Simulation summary

Calculations on centrosymmetric orthorhombic (Pbcn) HfO2 with Ba dopants on 6.25% and Ta dopants on 12.5% of the metal sites (σ = 0, single SQS configuration, Hf26Ta4Ba2O64) with r²SCAN+rVV10 (remark: not checked against measurements) yield a ΔE vs. Pca2_1 of -10.5 meV per formula unit.

With r2SCAN meta-GGA, we obtain for a Ge DB (Si3≡Ge•) near the relaxed-Si0.75Ge0.25(001)/SiO2 interface (0.5 Å into the Si0.75Ge0.25 from interface 2, total charge 0, reaction: Ge• + H2O → Ge-OH + H) (remark: one path at one site in one model; the released atom ends up bonded, not free; an end point may not be fully relaxed; not checked against measurements) a relative energy of the initial state (zero: separated neutral dangling bond and H2O gas molecule) of -0.24 eV and an energy at the top of the minimum-energy path relative to the unreacted neutral dangling bond and isolated H2O of 1.54 eV.